Computed values

We ran r2SCAN on CeCrGe3 (P63/mmc) and found that its magnetic moment is 0.00 μB per atom.